adsorbate-free Ru (0001) facet, surface Ru atom (bonded to 9 Ru, and to Si of the adsorbate; level with the adsorbate-free surface's top heavy atom) beside reacted SiMeCl3 (split into CH3Cl2Si (on Ru) and Cl (on Ru)), coverage = 0.99/nm2; PBEsol ΔSCF on r2SCAN+rVV10 geometries (remark: its lab check passed, but had no case like this; other products may be lower); core-level Ru 3d5/2 binding energy (from the Fermi level, calibrated to one measured line) 279.58 eV; core-level Ru 3d5/2 binding-energy shift (relative to the substrate's own line) -0.41 eV